DFT results

Within v2-sregTM, the tetragonal LaIr2B2C(100) surface in #139 (t_film = 3.8 Å) is found to have a work function of 4.15 eV.
the tetragonal intermetallic MgSc2Hf(110) surface in #123 (t_film = 9.0 Å) was studied in r2SCAN, where its work function equals 3.35 eV.
the monoclinic intermetallic Nb6Mo(100) surface in #12 (t_film = 15.3 Å) was studied in r2SCAN, where its work function equals 3.92 eV.
Within PBEsol, the (100) surface of CeZn2Al2 in I4/mmm (6.2 Å film) (remark: doubtful) is found to have a work function of 4.08 eV.
Within vdW-DF-cx, the orthorhombic strontium iridium oxide Sr2IrO3(100) surface in #71 (t_film = 5.5 Å) is found to have a work function of 2.26 eV.
The (010) surface of VAu in P21/m (5.5 Å film) was studied in r2SCAN, where its work function equals 4.22 eV.
Within HSE06, the (001) surface of Zr2Sn in Pnma (18.2 Å film) is found to have a work function of 3.19 eV.
Within PBEsol, the K2NiF4-type Cs2AgF4(001) surface in #139 (t_film = 14.4 Å) is found to have a work function of 4.17 eV.
the orthorhombic intermetallic LaSc2Ga4(100) surface in #71 (t_film = 8.1 Å) was studied in SG4, where its work function equals 3.55 eV.
the monoclinic TiNbCN(001) surface in #12 (t_film = 15.5 Å) was studied in r2SCAN, where its work function equals 3.05 eV.
Within TASK, the (001) surface of Zr2RhAu6 in C2/m (12.5 Å film) is found to have a work function of 4.40 eV.
The (100) surface of Mg5S4Se in I4/mmm (5.6 Å film) was studied in LDA, where its work function equals 4.28 eV.
Within HSE06, the tetragonal intermetallic LaCuZnGa2(100) surface in #119 (t_film = 4.3 Å) is found to have a work function of 3.84 eV.
the monoclinic strontium mononitride(001) surface in #12 (t_film = 19.9 Å) was studied in HSE06, where its work function equals 1.58 eV.
the tetragonal ordered TiIn0.8Al0.2(101) surface in #123 (t_film = 8.7 Å) was studied in r²SCAN+rVV10, where its work function equals 3.73 eV.
Within HISS, the tetragonal intermetallic Co4ZnGa3(110) surface in #123 (t_film = 4.0 Å) (remark: doubtful) is found to have a work function of 4.52 eV.